We ran at 0 K, r²SCAN on TiCaNa2S4 in P2 and found that its maximum clamped Pockels coefficient r^S is 21.93 pm/V, its maximum clamped electro-optic figure of merit n³r is 356.4 pm/V and its highest ratio of constant-strain n³r to relative permittivity along the field is 20.60 pm/V.
We ran at 0 K, r²SCAN on MoO2Cl2 in Pna21 and found that its maximum clamped Pockels coefficient r^S is 8.69 pm/V, its maximum clamped electro-optic figure of merit n³r is 62.8 pm/V and its n³r^S/ε in the optimum orientation (ε ∥ applied field) is 11.36 pm/V.